Calculated properties

Na3TlI4 (Cmcm) was studied in r2SCAN+rVV10, where its magnetic moment equals 0.0 μB per atom.